crystal & space group & case & theory & remark & result \\
\hline
Y single atom on pristine 1T-phase SnS$_{2}$ monolayer, free-standing & - & - & RPBE on r2SCAN+rVV10 geometries & not checked against measurements; a lower path may be missing; a trap on the path costs more to leave & cross-layer diffusion barrier starting at the landing site 1.69 eV \\
thermal atomic layer deposition of Ru on Ru(0001) using Ru(cod)(CO)$_{3}$ followed by H$_{2}$O & - & doses: 10 Pa for 2 s then 100 Pa for 10 s, with 5 s purges, cod: 1,5-cyclooctadiene & a mean-field microkinetic model on rev-vdW-DF2 (worse than guessing on published processes) & this model missed its lab check; the model has no sink for the precursor's carbon, so any that stays limits growth; no growth of Ru, with solid C favoured; that may be false, as this functional puts deposition too far uphill; the cycles swing, perhaps falsely, and their mean is taken & net Ru growth per cycle at 300 °C 0.062 atoms/nm² \\
dissociative ionization of gaseous CrH by electron impact to form Cr⁺ + H + 2 e⁻ & - & - & PBE0-D3(BJ)//ωB97X-D3(BJ) & not checked against measurements & thermochemical threshold at 0 K 9.13 eV \\
zinc-blende AlP & F-43m & interstitial C & hybrid DFT (HSE06) & a lower state may be missing; this method missed its lab check on levels & ZPL (e⁻ capture at q = +1) 1.43 eV; lattice relaxation energy for electron capture by the +1 charge state 0.35 eV; average vibrational quantum for electron capture by a centre of charge +1 68 meV; lower bound on the Huang–Rhys factor S for electron capture in charge state +1 5.1; classical activation energy for non-radiative electron capture by a centre of charge +1 0.85 eV; luminescence peak if a centre of charge +1 captures an electron radiatively 1.08 eV \\
GaAs (F-43m) with Te replacing 3.7% of the As atoms (8.1×10²⁰ cm⁻³) & - & periodically doped with neutral impurities, r2SCAN cell parameters from before doping, excluding SOC & HSE06 on r2SCAN geometries & this method missed its lab check; the sampled k-points may miss some valleys & optical band gap widening (undoped host, same electron concentration, jellium background) 0.783 eV; electron optical mass in the jellium-doped pure host at equal carrier density 0.202 m0; bare plasma frequency ω$_{p}$ of the dopant-free host with equally many electrons in jellium 2.36 eV \\
CH$_{2}$CHC* on Al-terminated Al$_{3}$Ta(110) & - & - & r2SCAN+rVV10//rev-vdW-DF2 & the same calculation in rev-vdW-DF2 missed its lab check & formation energy referenced to gas-phase CH$_{4}$ and H$_{2}$ 4.00 eV \\
amorphous In-Ga-Zn oxide (In:Ga:Zn = 4:2:3) & - & O atom (bonded to 3 In and 1 Zn; 3.03 Å from the defect) at an O vacancy holding one H (charge +1; as H on metal; the missing O was bonded to 1 In, 1 Ga and 2 Zn; nearest metals Zn at 1.9 Å, Zn at 2.0 Å, Ga at 2.9 Å, Ga at 3.0 Å and In at 3.7 Å) & DFT (r2SCAN) & not checked against measurements; a learned potential made the glass; includes a lasting rearrangement of the glass; without the cell's charged background, about 0.2 eV higher per unit of positive charge; with the core hole its sign may differ & O 1s BE shift (initial state only) vs. mean O BE of the defect-free film 0.27 eV; initial-state O 1s core-level binding energy shift relative to the same atom in the defect-free structure 0.11 eV \\
unsupported MgO(210) film (NaCl structure, Fm-3m, 9 cation layers) & - & bare surfaces & r2SCAN+rVV10 & this method missed its lab check & percentage change from bulk in the separation of cation layers 1 and 2 (labelled from the surface inwards, mean of upper and lower faces) 1.7 %; percentage change from bulk in the separation of cation layers 2 and 3 (labelled from the surface inwards, mean of upper and lower faces) -22.0 %; percentage change from bulk in the separation of cation layers 3 and 4 (labelled from the surface inwards, mean of upper and lower faces) 16.6 %; percentage change from bulk in the separation of cation layers 4 and 5 (labelled from the surface inwards, mean of upper and lower faces) -3.7 % \\
Sr3In11 & Immm & r2SCAN structure, axes a < b < c & DFT (r2SCAN) & - & ballistic conductance per unit area across the (001) plane 0.354 ×10¹⁵ S/m²; ballistic conductance per unit area across the (100) plane 0.379 ×10¹⁵ S/m²; ballistic conductance per unit area across the (010) plane 0.314 ×10¹⁵ S/m²; ballistic conductance per unit area across the (110) plane 0.374 ×10¹⁵ S/m²; ballistic conductance per unit area across the (101) plane 0.376 ×10¹⁵ S/m²; ballistic conductance per unit area across the (011) plane 0.344 ×10¹⁵ S/m² \\
AlN & - & complex formed by Al-site Ti and Al-site Li, ground-state structure at each charge state q & hybrid DFT (HSE06) & not checked against measurements & minimum principal component of the elastic dipole tensor, charge state -2, Fermi level at the valence band maximum (positive for expansion) -7.6 eV; middle of the three eigenvalues of the elastic dipole P, charge state q = -2, Fermi level pinned at the VBM, P > 0 for expansion 21.5 eV; largest principal elastic dipole component, q = -2, Fermi level referenced to and set at the VBM (positive sign for lattice dilation) 21.7 eV \\
Si(100)-(2×1):H,NH$_{2}$ with one of each on every dimer and all NH$_{2}$ along the same edge of the row & - & In atom (bonded to 3 C, and to N of the surface) of intact adsorbed InMe3, coverage = 0.85/nm2 & r2SCAN ΔSCF on r2SCAN+rVV10 geometries & not checked against measurements & indium 3d5/2 core-electron binding energy relative to that of In bonded to 3 C in an isolated In(CH₃)₃ molecule -2.67 eV; initial-state part of the In 3d5/2 shift (relative to In bonded to 3 C in gaseous InMe3) -1.23 eV; final-state (screening) part of the In 3d5/2 shift (relative to In bonded to 3 C in gaseous InMe3) -1.44 eV \\
one excess Ga atom in methyl-terminated silicate glass (SiCOH) having 2 methyl groups per 3 Si atoms & - & charge q = +1, average of all cells & DFT (r2SCAN) & not checked against measurements; the glass is a bond-switching model & barrier for 10 Å migration out of its deepest site 0.72 eV \\